Simulation summary

We ran B3LYP-D4/C-PCM on the third transition state in the aqueous cleavage of the Ta-O bond of TaO(OH)2-OTaO(OH)2 (a cluster model of Ta2O5) by H3PO4 (2 further explicit waters, etchant at 1 mol/L, a path on which the metal first binds the new group; at this point: Ta-O breaks) and found that its Ta–O(leaving group) distance is 3.150 angstrom and its magnitude of the imaginary frequency ν‡ is 61 cm⁻¹.